Calculated properties

a vacant Si site near the interface between a SiO2 overlayer and Si0.75Ge0.25(110) constrained to the in-plane lattice of Si (6.5 Å from interface 2 on the Si0.75Ge0.25 side, at a site with 2 Ge and 2 Si nearest neighbours) was studied in HISS (remark: one site in one model; one charge is only metastable; a nearby site is lower; a lower state of another sort isn't counted; the defect moves or rebonds away from this site; the same calculation in HSE06 missed its lab check), where its transition level above valence band of Si0.75Ge0.25 (-2/-3) equals 1.43 eV.